| Compound | Symmetry | Case | Functional | Remark | Result |
|---|---|---|---|---|---|
| S4 Sn1 Ta1 | C2/m | - | mBEEF | - | density of states within about 0.4 eV of the Fermi level 0.317 states/eV per atom |
| Ag1 Y5 | P4/mmm | - | MS-PBEl | - | density of states within about 0.4 eV of the Fermi level 1.480 states/eV per atom |
| K2Ag2TiSe4 | C222 | neutral Ti-on-Ag antisite (site 2 of 2), 36-atom cell, from the pure elements | r2SCAN+rVV10 | doubtful: it includes the strain energy of another functional's geometry | formation energy -0.9 eV |
| Ba1 O6 Ru1 Sb1 | P312 | neutral Cu interstitial (Cu_i), 27-atom cell, from the pure elements | rMS-RPBEl | doubtful: it includes the strain energy of another functional's geometry | formation energy 0.6 eV |
| LiYF4 | I41/a | (001) surface, 13.3 Å film | r2SCAN+SOC | - | electron affinity 1.3 eV |
| Al3 As3 In2 Sb2 | Imm2 | neutral vacant Sb site (Va_Sb) (next to 4 In), 50-atom cell | r2SCAN meta-GGA | - | calculated widest gap near the Fermi level 0.978 eV; calculated gap between filled and empty levels 0.000 eV |
| Cu1 Ga1 Y4 Zn2 | R-3m | - | HSE06 hybrid DFT | - | density of states within about 0.4 eV of the Fermi level 0.627 states/eV per atom |
| Ni4InSn6 | I-42m | - | HSE06 hybrid DFT | - | density of states within about 0.4 eV of the Fermi level 0.382 states/eV per atom |
| Fe7Co2 | P-3m1 | (10-10) surface, 3.4 Å film | GGA-PBEsol | doubtful | density of states within about 0.2 eV of the Fermi level 0.931 states/eV per atom; spin polarisation near the Fermi level -54.23 % |
| Hf2 Pb1 S4 Te4 Zr1 | - | free-standing 2D crystal | r2SCAN meta-GGA | - | mean distance to the nearest neighbour 2.665 Å; height between the outermost atoms 3.749 Å; lattice constant a 7.883 Å; lattice constant b 13.37 Å; mean distance from Zr to its 4 nearest neighbours 2.570 Å; mean distance from Pb to its 4 nearest neighbours 2.817 Å |
| Ga1 Sc2 Zn1 | P4/mmm | In at the Ga position (In_Ga), 1 in 8 | r2SCAN meta-GGA | - | substitution energy 0.4 eV |
| Bi2 Ru1 Zr6 | P31m | neutral Ru-on-Bi antisite defect (Ru_Bi), 27-atom cell, from the pure elements | r2SCAN meta-GGA | - | formation energy 1.4 eV |